DFT results

NbTa2C3 (space group #164) by SevenNet-0 (machine-learned potential) => bulk elastic modulus 305 GPa
MoW4N5 (space group #38) by DFT (PBEsol) => formation energy per atom -0.55 eV/atom
BeCo2Si (space group Fm-3m), (110) surface, 7.5 Å film by DFT (PBEsol) => N(E) within ~0.2 eV of E_F 0.628 states/eV per atom
2H-GaP, substitutional S impurity at the P site (S_P), 1 in 18 by DFT (PBEsol) => lattice parameter along the a axis 3.847 angstrom, c-axis length 6.281 angstrom, doped-site bond distance d_avg, averaged over the 4 nearest neighbours 2.434 angstrom, per-atom volume change ΔV/V_0 0.251 %